ordered GeSe₀.₂₅S₀.₇₅ (P1̄), Si-for-S substitution (Si_S), ordered alloy, Wyckoff position 2i, coordinated by 3 Ge at an average distance of 2.44 Å; r2SCAN+rVV10; nearest-neighbour Si–S distance, charge state +4: 2.40 angstrom; magnitude of the Si displacement from its lattice site for defect charge +4: 2.02 angstrom; nearest-neighbour Si–S distance, charge state +2: 2.26 angstrom; magnitude of the Si displacement from its lattice site for defect charge +2: 0.93 angstrom; nearest-neighbour Si–Ge distance, charge state 0: 2.43 angstrom; magnitude of the Si displacement from its lattice site for defect charge 0: 0.66 angstrom